pseudomorphic Rh on monolayer h-BN (3-monolayer film) was studied in r²SCAN+rVV10, where its work function equals 5.35 eV, its shortest distance from the first layer to substrate N equals 3.22 Å, its Bader charge per atom of the first layer equals -0.03 e, its magnitude of the top layer's Hirshfeld spin moment per atom equals 0.44 μB and its top layer's d-band centre relative to the Fermi level equals -2.33 eV.